Relaxed structures from a DFT study of interstitial O near the interface of SiO2 on the polar faces of GaN

They can include metastable forms and reference structures, such as a clean host or a free molecule. Learned potentials proposed many of the starting structures, and made any amorphous part.

A periodic cell (Ga79H6N75O74Si33, charge +1, net moment 1 μB), relaxed in r2SCAN:
267
Lattice="11.4786 0 0 -0.4415 11.4701 0 0.483 -0.349 25.1699" pbc="T T T"
N 2.294 8.855 0.43
N 8.452 7.207 0.509
N 4.587 11.121 0.599
N 9.374 4.188 0.696
N 6.242 4.886 0.739
N 3.213 5.74 0.71
N 0.11 6.486 0.709
N 5.404 8.017 0.682
N 1.88 0.467 0.842
N 1 3.474 0.845
N 10.702 9.57 0.824
N 7.714 10.36 0.845
N 10.307 1.193 0.906
N 7.189 1.93 0.897
N 4.101 2.729 0.962
Ga 10.247 7.741 1.241
Ga 4.063 9.354 1.202
Ga 3.709 0.889 1.338
Ga 8.006 5.435 1.256
Ga 1.872 7.069 1.253
Ga 7.19 8.553 1.316
Ga 1.022 10.096 1.308
Ga 6.75 0.118 1.378
Ga 8.97 2.437 1.427
Ga 2.753 4.003 1.427
Ga 11.114 4.746 1.353
Ga 4.989 6.206 1.358
Ga 0.557 1.709 1.493
Ga 5.871 3.192 1.516
Ga 9.447 10.895 1.49
N 1.887 7.053 3.244
N 10.245 7.781 3.237
N 4.077 9.324 3.21
N 6.743 0.125 3.348
N 3.666 0.895 3.327
N 11.137 4.729 3.318
N 8.05 5.494 3.25
N 4.975 6.256 3.303
N 7.18 8.539 3.279
N 1.011 10.076 3.278
N 0.574 1.682 3.419
N 8.944 2.441 3.385
N 5.858 3.195 3.434
N 2.755 3.981 3.365
N 9.408 10.849 3.422
Ga 3.204 5.775 3.933
Ga 0.111 6.528 3.893
Ga 8.503 7.257 3.913
Ga 5.395 8.051 3.895
Ga 2.337 8.821 3.921
Ga 10.735 9.542 3.936
Ga 4.53 11.083 3.943
Ga 1.902 0.381 3.958
Ga 10.28 1.176 4.014
Ga 7.184 1.909 3.997
Ga 4.073 2.683 3.99
Ga 0.989 3.479 3.988
Ga 9.367 4.241 3.955
Ga 6.306 5.001 3.966
Ga 7.626 10.318 3.962
N 1.885 0.381 5.923
N 7.17 1.924 5.942
N 4.069 2.693 5.949
N 0.987 3.464 5.926
N 9.366 4.237 5.916
N 6.295 5.004 5.922
N 3.214 5.764 5.886
N 0.117 6.527 5.877
N 8.508 7.261 5.881
N 5.398 8.045 5.872
N 2.341 8.833 5.894
N 10.741 9.556 5.901
N 7.625 10.318 5.943
N 4.531 11.092 5.918
N 10.28 1.165 5.971
Ga 6.732 0.145 6.532
Ga 3.64 0.896 6.549
Ga 8.936 2.448 6.542
Ga 5.848 3.22 6.544
Ga 2.742 3.996 6.539
Ga 11.141 4.736 6.521
Ga 1.897 7.042 6.495
Ga 10.261 7.792 6.531
Ga 7.168 8.505 6.5
Ga 9.422 10.825 6.524
Ga 0.587 1.676 6.559
Ga 8.048 5.499 6.578
Ga 4.967 6.268 6.551
Ga 4.103 9.314 6.56
Ga 1.006 10.081 6.574
N 1.922 7.054 8.43
N 6.752 0.151 8.519
N 3.64 0.901 8.513
N 0.599 1.67 8.526
N 8.923 2.439 8.484
N 5.839 3.225 8.5
N 2.714 4.01 8.486
N 11.137 4.724 8.473
N 4.972 6.263 8.523
N 10.247 7.806 8.5
N 7.17 8.484 8.467
N 9.418 10.81 8.51
N 8.03 5.49 8.551
N 4.129 9.322 8.552
N 0.998 10.091 8.568
Ga 7.624 10.284 8.886
Ga 10.271 1.168 9.045
Ga 0.153 6.531 8.996
Ga 7.161 1.96 9.14
Ga 4.043 2.732 9.054
Ga 9.378 4.212 9.123
Ga 2.333 8.801 9.139
Ga 4.544 11.137 9.133
Ga 1.9 0.399 9.217
Ga 0.976 3.47 9.165
Ga 6.256 4.987 9.22
Ga 3.199 5.771 9.162
Ga 8.506 7.26 9.187
Ga 5.438 8.01 9.187
Ga 10.729 9.544 9.232
O 7.614 9.845 10.787
N 10.309 1.214 10.931
N 3.977 2.779 10.946
N 0.222 6.551 10.864
N 7.115 2.073 11.095
N 9.386 4.19 11.069
N 3.204 5.771 11.09
N 2.408 8.813 11.091
N 4.556 11.188 11.125
N 0.921 3.48 11.199
N 6.205 4.999 11.244
N 8.522 7.192 11.177
N 5.444 8.012 11.233
N 1.932 0.418 11.293
N 10.809 9.491 11.297
Ga 4.158 9.371 11.503
Ga 11.115 4.872 11.601
N 7.904 10.914 11.595
Ga 3.728 1.07 11.726
Ga 0.509 1.663 11.712
Ga 8.951 2.416 11.675
Ga 5.686 3.203 11.718
Ga 10.347 7.593 11.704
Ga 2.717 4.024 11.796
Ga 8.03 5.38 11.766
Ga 1.892 7.018 11.783
Ga 6.656 0.426 11.898
Ga 1.151 10.03 11.927
Ga 9.797 10.997 11.892
Ga 4.863 6.25 11.962
Ga 7.192 8.304 11.98
O 10.632 6.062 13.06
O 4.941 2.036 13.196
O 11.065 0.466 13.317
H 2.765 3.932 13.318
H 1.68 6.951 13.291
O 8.888 1.954 13.433
O 6.084 11.195 13.514
O 8.187 5.312 13.561
O 7.456 8.932 13.645
O 1.49 9.784 13.675
O 4.812 6.381 13.785
Si 9.809 0.97 14.317
Si 9.609 5.59 14.253
Si 7.082 10.319 14.427
O 8.502 11.111 14.713
Si 4.987 2.413 14.82
O 6.075 3.635 14.882
O 3.152 8.057 14.905
O 10.162 4.259 14.955
Si 2.402 9.489 14.962
O 3.582 10.615 14.973
Si 3.931 6.657 15.122
O 3.524 2.886 15.321
O 2.83 5.455 15.298
O 9.627 6.838 15.279
O 10.49 1.718 15.564
O 5.473 1.177 15.729
O 0.987 3.472 15.687
O 6.137 10.192 15.75
Si 2.504 3.998 15.93
Si 10.892 3.24 15.977
O 7.381 5.849 16.027
Si 4.771 11.057 15.992
Si 6.791 4.32 16.175
O 1.545 9.571 16.311
O 4.788 6.777 16.529
Si 8.528 6.95 16.452
O 7.925 3.308 16.712
O 8.202 8.532 16.654
O 10.508 9.882 16.855
O 5.632 4.446 17.305
O 10.361 3.431 17.509
O 2.639 4.107 17.511
Si 0.499 9.596 17.518
Si 9.033 9.659 17.499
O 4.257 10.804 17.499
O 8.122 10.986 17.68
Si 5.273 5.939 17.858
O 9.12 6.473 17.876
Si 8.828 3.228 18.071
O 0.52 8.165 18.298
O 0.918 10.796 18.538
O 6.603 6.45 18.679
O 8.602 1.83 18.828
Si 2.75 4.867 18.919
O 4.063 5.826 18.913
Si 4.893 -0.173 19.033
Si 8.026 0.33 18.997
O 9.385 9.201 19.017
O 6.434 0.294 19.146
O 8.335 4.376 19.11
Si 8.131 5.987 19.074
O 1.46 5.803 19.192
O 3.997 1.158 19.28
Si 0.994 7.301 19.591
O 2.914 3.661 19.958
O 4.044 10.046 20.008
Si 1.205 -0.132 20.068
O 2.27 8.054 20.234
O 1.648 1.41 20.28
Si 3.131 2.101 20.288
O 8.16 11.088 20.341
Si 9.442 10.111 20.37
O 8.595 6.643 20.464
O 10.707 11.105 20.493
O 11.235 7.136 20.648
Si 2.881 9.379 20.938
O 1.701 10.479 21.059
Si 9.778 7.372 21.302
O 9.49 8.958 21.487
O 3.961 2.194 21.669
O 5.351 0.037 22.321
O 3.249 8.93 22.464
Si 4.834 1.473 22.801
O 9.669 6.753 22.823
O 5.732 8.956 23.4
O 4.918 4.464 23.501
O 11.063 4.58 23.535
O 1.12 7.643 23.498
O 6.049 2.231 23.575
O 9.768 2.221 23.618
O 8.364 4.416 23.628
O 2.323 5.037 23.552
O 6.973 6.557 23.648
O 1.117 1.19 23.726
O 7.787 -0.249 23.804
O 4.274 6.906 23.794
O 8.317 8.631 23.832
Si 2.286 8.699 23.767
O 9.913 10.646 23.827
Ga 5.601 10.697 23.767
O 3.7 1.024 23.945
Ga 0.758 5.894 23.912
Si 8.528 7.044 23.934
O 1.633 10.196 23.868
Si 9.789 3.762 24.038
Ga 6.603 4 23.954
Ga 10.853 0.889 24.095
Si 3.773 5.378 24.079
Si 5.734 7.555 24.077
Si 2.308 0.276 24.248
Si 8.444 10.165 24.24
H 7.642 1.549 25.039
H 1.492 3.071 24.991
H 11.128 9.347 24.977
H 4.665 2.406 25.117

A periodic cell (Ga79H6N75O74Si33, charge +1, net moment 1 μB), relaxed in r2SCAN:
267
Lattice="11.4786 0 0 -0.4415 11.4701 0 0.483 -0.349 25.1699" pbc="T T T"
N 2.303 8.844 0.438
N 8.46 7.195 0.508
N 4.596 11.107 0.596
N 9.384 4.175 0.698
N 6.251 4.876 0.747
N 3.226 5.728 0.71
N 0.122 6.474 0.713
N 5.412 8.009 0.681
N 1.014 3.46 0.846
N 10.71 9.553 0.827
N 7.723 10.35 0.844
N 1.886 0.452 0.854
N 10.319 1.182 0.904
N 7.199 1.918 0.894
N 4.11 2.716 0.967
Ga 10.255 7.725 1.245
Ga 4.074 9.344 1.209
Ga 3.72 0.874 1.338
Ga 11.127 4.731 1.349
Ga 8.017 5.425 1.259
Ga 1.884 7.056 1.257
Ga 7.2 8.543 1.316
Ga 1.029 10.081 1.316
Ga 6.757 0.106 1.375
Ga 8.979 2.421 1.427
Ga 2.765 3.992 1.429
Ga 4.999 6.199 1.361
Ga 0.566 1.697 1.499
Ga 5.882 3.177 1.516
Ga 9.457 10.883 1.485
N 1.904 7.036 3.247
N 10.255 7.762 3.244
N 4.095 9.307 3.218
N 6.754 0.107 3.342
N 3.682 0.876 3.329
N 11.153 4.71 3.312
N 8.063 5.48 3.256
N 4.988 6.247 3.306
N 7.194 8.524 3.277
N 1.026 10.057 3.283
N 0.587 1.665 3.423
N 8.955 2.419 3.385
N 5.871 3.174 3.434
N 2.77 3.967 3.367
N 9.422 10.832 3.413
Ga 9.384 4.22 3.944
Ga 3.22 5.759 3.939
Ga 0.127 6.507 3.887
Ga 8.51 7.247 3.924
Ga 5.415 8.038 3.908
Ga 2.354 8.803 3.925
Ga 10.747 9.529 3.934
Ga 1.917 0.364 3.957
Ga 10.293 1.153 4.019
Ga 7.194 1.885 4
Ga 4.085 2.665 3.989
Ga 1.004 3.462 3.989
Ga 6.313 4.982 3.959
Ga 7.641 10.305 3.957
Ga 4.548 11.067 3.952
N 1.903 0.361 5.919
N 7.181 1.892 5.945
N 4.079 2.671 5.948
N 1.005 3.445 5.928
N 9.388 4.21 5.9
N 6.297 4.977 5.911
N 3.238 5.747 5.895
N 0.141 6.499 5.87
N 8.513 7.252 5.904
N 5.431 8.032 5.892
N 2.36 8.81 5.899
N 10.757 9.542 5.896
N 7.645 10.308 5.923
N 4.556 11.069 5.927
N 10.296 1.135 5.975
Ga 3.66 0.871 6.545
Ga 8.948 2.422 6.527
Ga 5.859 3.19 6.537
Ga 2.759 3.976 6.545
Ga 11.157 4.713 6.52
Ga 8.054 5.457 6.536
Ga 1.916 7.019 6.498
Ga 10.294 7.773 6.499
Ga 7.19 8.537 6.539
Ga 9.422 10.793 6.546
Ga 6.764 0.106 6.566
Ga 0.604 1.653 6.554
Ga 4.993 6.254 6.559
Ga 4.123 9.293 6.569
Ga 1.024 10.063 6.566
N 1.939 7.024 8.437
N 6.78 0.105 8.537
N 3.655 0.871 8.506
N 0.618 1.648 8.521
N 8.934 2.409 8.463
N 5.844 3.191 8.492
N 2.729 3.994 8.495
N 11.15 4.698 8.478
N 8.031 5.428 8.497
N 5.007 6.257 8.541
N 10.293 7.78 8.469
N 7.214 8.543 8.527
N 9.443 10.77 8.515
N 4.151 9.29 8.563
N 1.027 10.069 8.557
Ga 10.287 1.136 9.008
Ga 0.169 6.501 8.999
Ga 8.53 7.22 8.984
Ga 7.17 1.922 9.12
Ga 4.05 2.699 9.052
Ga 9.387 4.174 9.104
Ga 2.351 8.776 9.13
Ga 4.559 11.113 9.13
Ga 1.919 0.378 9.215
Ga 0.989 3.44 9.174
Ga 6.262 4.942 9.211
Ga 3.229 5.754 9.168
Ga 5.49 8.005 9.208
Ga 10.766 9.515 9.213
Ga 7.685 10.318 9.196
N 10.267 1.129 10.89
N 3.964 2.728 10.937
N 0.24 6.505 10.872
N 8.403 6.825 10.896
N 7.129 1.962 11.076
N 9.394 4.11 11.06
N 3.256 5.757 11.101
N 2.395 8.788 11.088
N 4.548 11.14 11.133
N 0.907 3.423 11.207
N 6.164 4.881 11.245
N 7.738 10.402 11.171
N 1.944 0.41 11.285
N 5.531 8.043 11.269
N 10.865 9.499 11.286
Ga 4.137 9.328 11.477
Ga 8.951 2.328 11.649
Ga 11.107 4.825 11.598
Ga 6.789 0.206 11.738
Ga 0.451 1.571 11.704
Ga 5.679 3.072 11.726
Ga 9.57 10.886 11.726
Ga 3.743 1.032 11.753
Ga 2.723 3.985 11.79
Ga 7.958 5.149 11.789
Ga 1.954 6.985 11.775
O 8.708 7.767 11.842
Ga 10.665 7.673 11.914
Ga 1.162 10.067 11.923
Ga 4.937 6.239 11.986
Ga 7.088 8.853 12.115
O 10.65 6.059 13.072
O 10.956 0.326 13.217
O 4.86 2.063 13.221
H 2.732 3.977 13.313
H 1.634 7 13.273
O 8.956 2.015 13.431
O 6.652 -0.068 13.492
O 8.171 5.361 13.543
O 1.467 9.791 13.676
O 4.819 6.371 13.799
O 7.267 9.023 13.884
Si 9.84 0.97 14.283
Si 9.582 5.629 14.253
Si 7.032 10.496 14.538
Si 4.923 2.502 14.818
O 3.23 8.149 14.841
O 8.495 11.195 14.818
O 6.05 3.69 14.855
O 10.095 4.297 14.974
Si 2.405 9.538 14.954
O 3.528 10.722 14.978
Si 3.95 6.726 15.123
O 9.6 6.902 15.246
O 3.471 3.017 15.293
O 2.796 5.582 15.336
O 10.615 1.744 15.464
O 0.953 3.62 15.693
O 5.354 1.305 15.797
O 6.072 10.413 15.838
Si 2.472 4.115 15.943
Si 10.879 3.273 15.951
O 7.378 5.881 16.009
Si 4.664 11.191 16.048
Si 6.77 4.359 16.157
O 1.561 9.55 16.315
Si 8.511 6.997 16.437
O 4.795 6.851 16.536
O 7.885 3.328 16.699
O 8.187 8.574 16.671
O 10.529 9.879 16.853
O 5.61 4.499 17.283
O 10.326 3.397 17.481
O 2.636 4.158 17.524
Si 0.516 9.598 17.525
Si 9.053 9.684 17.503
O 4.124 10.877 17.529
O 8.17 11.025 17.686
O 9.122 6.501 17.849
Si 5.27 5.989 17.854
Si 8.794 3.24 18.052
O 0.535 8.171 18.308
O 0.928 10.802 18.548
O 6.609 6.487 18.665
O 8.546 1.86 18.835
Si 2.762 4.899 18.939
O 4.067 5.87 18.918
Si 8.024 0.341 18.993
O 9.401 9.224 19.022
Si 4.874 -0.155 19.061
O 6.433 0.25 19.107
O 8.331 4.406 19.085
Si 8.137 6.017 19.052
O 1.466 5.819 19.231
O 4.032 1.198 19.354
Si 0.996 7.319 19.612
O 2.938 3.69 19.974
O 4.044 10.055 20.027
Si 1.21 -0.112 20.074
O 1.648 1.435 20.275
Si 3.129 2.133 20.328
O 2.265 8.077 20.261
O 8.163 11.111 20.342
O 8.599 6.666 20.445
Si 9.444 10.132 20.375
O 10.713 11.123 20.503
O 11.232 7.16 20.658
Si 2.88 9.4 20.961
O 1.709 10.511 21.076
Si 9.771 7.39 21.301
O 9.48 8.976 21.491
O 3.92 2.218 21.732
O 5.366 0.053 22.311
O 3.256 8.951 22.484
Si 4.829 1.472 22.819
O 9.664 6.751 22.813
O 5.74 8.95 23.393
O 4.936 4.474 23.492
O 11.067 4.578 23.536
O 1.137 7.627 23.498
O 6.041 2.229 23.598
O 9.781 2.213 23.616
O 8.371 4.409 23.632
O 2.335 5.021 23.555
O 6.975 6.549 23.649
O 1.131 1.18 23.729
O 7.793 -0.258 23.8
O 4.273 6.907 23.797
O 8.32 8.621 23.836
Si 2.292 8.689 23.782
O 9.919 10.638 23.828
Ga 5.605 10.692 23.755
Ga 0.771 5.881 23.915
Si 8.531 7.035 23.934
O 1.615 10.176 23.887
O 3.716 0.98 23.965
Si 9.798 3.754 24.04
Ga 6.611 3.998 23.962
Ga 10.864 0.88 24.094
Si 3.783 5.373 24.079
Si 5.738 7.55 24.075
Si 8.45 10.157 24.24
Si 2.31 0.255 24.26
H 7.652 1.538 25.037
H 1.509 3.052 24.991
H 11.142 9.327 24.98
H 4.682 2.394 25.122

A periodic cell (Ga79H6N75O74Si33, charge +1, net moment 1 μB), relaxed in r2SCAN:
267
Lattice="11.4786 0 0 -0.4415 11.4701 0 0.483 -0.349 25.1699" pbc="T T T"
N 2.3 8.888 0.427
N 8.459 7.242 0.508
N 4.595 11.157 0.591
N 9.381 4.222 0.7
N 6.251 4.924 0.738
N 3.222 5.775 0.711
N 0.116 6.519 0.715
N 5.412 8.055 0.678
N 1.89 0.505 0.844
N 1.013 3.51 0.846
N 10.712 9.604 0.82
N 7.724 10.394 0.836
N 10.318 1.23 0.899
N 7.2 1.968 0.886
N 4.113 2.767 0.96
Ga 1.88 7.104 1.25
Ga 10.254 7.776 1.242
Ga 4.071 9.391 1.196
Ga 3.722 0.927 1.334
Ga 8.015 5.473 1.258
Ga 7.2 8.59 1.312
Ga 1.031 10.133 1.306
Ga 6.759 0.157 1.364
Ga 8.98 2.47 1.426
Ga 2.765 4.04 1.43
Ga 11.123 4.778 1.352
Ga 4.998 6.244 1.355
Ga 0.566 1.746 1.492
Ga 5.884 3.229 1.512
Ga 9.458 10.932 1.478
N 1.903 7.09 3.24
N 10.254 7.819 3.243
N 4.091 9.364 3.205
N 6.755 0.17 3.332
N 3.682 0.936 3.324
N 11.152 4.763 3.317
N 8.065 5.537 3.258
N 4.991 6.298 3.301
N 7.194 8.581 3.275
N 1.025 10.115 3.273
N 0.587 1.722 3.418
N 8.958 2.478 3.385
N 5.876 3.236 3.43
N 2.771 4.022 3.369
N 9.425 10.892 3.406
Ga 3.222 5.818 3.934
Ga 0.128 6.564 3.882
Ga 8.51 7.304 3.923
Ga 5.409 8.094 3.892
Ga 2.351 8.859 3.913
Ga 10.746 9.587 3.927
Ga 7.642 10.369 3.943
Ga 4.549 11.124 3.938
Ga 1.917 0.421 3.95
Ga 10.294 1.212 4.016
Ga 7.198 1.947 4
Ga 4.093 2.724 3.986
Ga 1.005 3.517 3.99
Ga 9.382 4.278 3.951
Ga 6.318 5.041 3.964
N 1.904 0.424 5.915
N 7.19 1.967 5.946
N 4.098 2.739 5.944
N 1.01 3.504 5.933
N 9.386 4.276 5.915
N 6.312 5.046 5.923
N 3.245 5.812 5.889
N 0.143 6.56 5.864
N 8.51 7.321 5.912
N 5.417 8.094 5.869
N 2.352 8.87 5.885
N 10.754 9.604 5.889
N 7.647 10.386 5.903
N 4.556 11.134 5.911
N 10.298 1.201 5.974
Ga 6.763 0.181 6.55
Ga 3.664 0.94 6.529
Ga 8.956 2.484 6.546
Ga 2.773 4.041 6.529
Ga 11.159 4.778 6.519
Ga 1.918 7.079 6.496
Ga 10.302 7.834 6.494
Ga 7.167 8.619 6.499
Ga 9.423 10.86 6.543
Ga 0.603 1.711 6.557
Ga 5.874 3.262 6.553
Ga 8.064 5.528 6.56
Ga 4.999 6.321 6.56
Ga 4.113 9.358 6.55
Ga 1.021 10.122 6.556
N 1.939 7.081 8.435
N 6.775 0.196 8.511
N 3.66 0.954 8.486
N 0.623 1.707 8.536
N 8.952 2.476 8.489
N 5.877 3.285 8.516
N 2.76 4.062 8.474
N 11.154 4.764 8.473
N 5.025 6.324 8.543
N 10.29 7.833 8.47
N 7.162 8.646 8.465
N 4.127 9.364 8.533
N 1.015 10.124 8.543
N 9.446 10.84 8.509
N 8.063 5.535 8.564
Ga 8.494 7.362 8.898
Ga 10.291 1.19 9.047
Ga 4.078 2.774 9.049
Ga 0.173 6.558 9.02
Ga 7.184 1.99 9.14
Ga 1.019 3.526 9.122
Ga 9.406 4.24 9.15
Ga 2.341 8.837 9.126
Ga 4.559 11.182 9.096
Ga 1.939 0.418 9.18
Ga 3.246 5.819 9.163
Ga 5.455 8.089 9.199
Ga 10.753 9.566 9.223
Ga 7.672 10.403 9.16
Ga 6.295 5.039 9.26
O 8.167 7.738 10.808
N 4.021 2.806 10.938
N 0.291 6.515 10.893
N 10.32 1.155 10.96
N 7.159 2.015 11.103
N 0.985 3.501 11.133
N 9.428 4.14 11.095
N 3.297 5.805 11.09
N 2.358 8.848 11.078
N 7.717 10.495 11.106
N 4.538 11.222 11.066
N 10.808 9.474 11.249
N 1.968 0.432 11.29
N 6.265 5.003 11.308
N 5.421 8.134 11.25
Ga 0.557 1.684 11.492
Ga 4.077 9.442 11.484
Ga 11.162 4.836 11.623
Ga 6.769 0.258 11.742
Ga 3.772 1.097 11.729
Ga 8.984 2.355 11.721
Ga 5.735 3.156 11.732
N 8.846 6.97 11.687
Ga 2.776 4.052 11.782
Ga 1.983 7.032 11.777
Ga 9.533 10.867 11.752
Ga 10.64 7.628 11.907
Ga 1.084 10.076 11.93
Ga 8.052 5.198 11.958
Ga 4.945 6.322 12.002
Ga 7.003 8.944 11.976
O 4.952 1.995 13.177
O 10.806 5.894 13.169
H 2.761 3.941 13.303
H 1.735 6.958 13.279
O 6.054 10.912 13.329
O 10.699 -0.055 13.361
O 8.854 1.838 13.451
O 8.359 4.968 13.7
O 7.5 8.843 13.717
O 1.393 9.636 13.651
O 4.771 6.376 13.82
Si 9.687 0.769 14.344
Si 9.758 5.43 14.347
Si 6.968 10.202 14.482
Si 5.019 2.346 14.801
O 6.116 3.553 14.873
O 3.433 10.593 14.945
O 3.076 7.997 14.996
Si 2.297 9.418 14.961
O 8.204 11.143 14.953
O 10.327 4.175 15.134
Si 3.875 6.596 15.162
O 3.573 2.825 15.317
O 2.788 5.365 15.298
O 9.64 6.752 15.271
O 10.534 1.544 15.485
O 5.482 1.064 15.657
O 5.92 10.022 15.707
O 1.069 3.222 15.789
Si 10.963 3.01 16.038
Si 2.533 3.896 15.954
O 7.35 5.81 16.003
Si 4.635 10.986 15.971
Si 6.82 4.261 16.163
O 1.43 9.545 16.297
Si 8.514 6.888 16.421
O 4.733 6.675 16.571
O 8.162 8.466 16.616
O 7.98 3.28 16.703
O 10.416 9.881 16.88
O 5.659 4.358 17.297
O 2.722 4.046 17.525
Si 0.414 9.598 17.525
Si 8.938 9.606 17.495
O 4.119 10.806 17.483
O 10.399 3.147 17.566
O 7.976 10.89 17.702
O 9.111 6.416 17.847
Si 5.273 5.834 17.88
Si 8.84 3.116 18.083
O 0.462 8.182 18.33
O 0.856 10.812 18.522
O 6.614 6.346 18.685
O 8.493 1.746 18.846
Si 2.734 4.823 18.925
Si 4.774 -0.171 19.017
Si 7.91 0.252 19.015
O 4.094 5.714 18.974
O 9.286 9.132 19.009
O 8.406 4.304 19.106
O 1.45 5.793 19.093
Si 8.154 5.909 19.061
O 6.32 0.253 19.15
O 3.901 1.175 19.26
Si 0.975 7.267 19.57
O 2.757 3.631 19.994
O 3.918 10.065 20.002
Si 1.112 -0.178 20.07
O 2.273 7.974 20.224
Si 3.052 2.082 20.314
Si 9.358 10.058 20.35
O 1.598 1.336 20.368
O 8.044 10.995 20.354
O 10.591 11.098 20.43
O 8.613 6.575 20.451
O 11.241 7.07 20.65
Si 2.797 9.335 20.927
O 1.536 10.341 21.044
Si 9.779 7.326 21.29
O 9.489 8.913 21.467
O 3.946 2.204 21.654
O 5.344 0.062 22.317
O 3.219 8.93 22.45
Si 4.833 1.503 22.79
O 9.667 6.749 22.827
O 5.73 8.988 23.391
O 4.916 4.489 23.505
O 11.075 4.6 23.542
O 1.095 7.686 23.519
O 9.769 2.249 23.622
O 6.053 2.263 23.552
O 8.367 4.442 23.632
O 2.325 5.081 23.554
O 6.978 6.588 23.648
O 1.126 1.227 23.727
O 7.794 -0.221 23.794
O 4.283 6.936 23.794
Si 2.275 8.73 23.77
O 8.329 8.66 23.823
Ga 5.607 10.729 23.756
O 9.921 10.678 23.817
O 3.707 1.068 23.947
Ga 6.606 4.03 23.949
Ga 0.756 5.928 23.915
Si 8.533 7.072 23.933
O 1.65 10.237 23.868
Si 9.794 3.791 24.041
Ga 10.861 0.921 24.089
Si 3.777 5.412 24.08
Si 5.74 7.588 24.073
Si 8.453 10.196 24.231
Si 2.317 0.316 24.252
H 7.659 1.591 25.029
H 1.505 3.108 24.991
H 11.14 9.371 24.972
H 4.672 2.445 25.114
